DFT results

Crystal & Space group & System & Functional & Result \\
\hline
In$_2$SSe & Pmn2$_1$ & two-dimensional structure, 2-layer slab & TASK & ionization potential 6.16 eV \\
Ca$_2$I$_6$Mn & - & point defect $\mathrm{Co_{Mn}}$ in a sheet, sublattice concentration 1/4 & DFT-PBEsol & net spin moment of the cell 18 μB; largest spin moment on one atom 4.505 μB \\